DD-RSH-CAM predicts that iron at the cadmium position (Fe_Cd) in cubic CdS (F-43m, cubic) (remark: this method missed its lab check on levels) has a full width at half maximum of the emission band at 300 K for electron capture at charge +1 of 0.38 eV.

HSE06 gives zinc at the lithium position (Zn_Li) in rhombohedral LiNbO3 (R3c, rhombohedral) (remark: this method missed its lab check on levels) a PL FWHM (300 K, hole capture, initial charge 0) of 0.60 eV.

HSE06 gives vanadium at the carbon position in 3C-SiC (F-43m, cubic) (remark: this method missed its lab check on levels) a PL FWHM (300 K, hole capture, initial charge +1) of 0.43 eV.

DD-RSH-CAM gives interstitial Fe in monoclinic ZrO2 (P21/c) (remark: a lower state may be missing; this method missed its lab check on levels) a full width at half maximum of the emission band at 300 K for electron capture at charge +3 of 0.86 eV.

HSE06 gives rhenium at the silicon position (Re_Si) in sinoite (Si2ON2) a full width at half maximum of the emission band at 300 K for electron capture at charge +1 of 0.69 eV.

DD-RSH-CAM gives a ruthenium interstitial defect (Ru_i) in hexagonal La2O3 (P-3m1, trigonal) (remark: a lower state may be missing; this method missed its lab check on levels) a full width at half maximum of the emission band at 300 K for electron capture at charge +3 of 0.61 eV.

DD-RSH-CAM predicts that fluorine at the oxygen position (F_O) in B-Ta2O5 (on the 8f site with 2 Ta neighbours at a mean 1.92 Å) (remark: this method missed its lab check on levels) has a PL FWHM (300 K, hole capture, initial charge 0) of 0.70 eV.

HSE06 gives lithium at the silicon position (Li_Si) in beta-Si3N4 a full width at half maximum of the emission band at 300 K for electron capture at charge -2 of 0.72 eV.